{"formula": "I₆Li₂Te", "sg": "R-3", "xc": "LDA+U", "calculated band gap Eg [eV]": 2.05}
{"formula": "AgGaP₂SSe₅", "sg": "P1", "xc": "BEEF-vdW", "calculated band gap Eg [eV]": 0.64}
{"formula": "AlCu₂InSe₄", "sg": "I-4", "case": "+1.5% isotropic strain within the (001) plane", "xc": "DFT-HSE06", "calculated band gap Eg [eV]": 1.45}
{"formula": "P₂PbTe₄", "sg": "R-3m", "case": "at the lattice parameters of PbAs₂Te₄", "xc": "DFT-HSE06", "calculated band gap Eg [eV]": 0.59}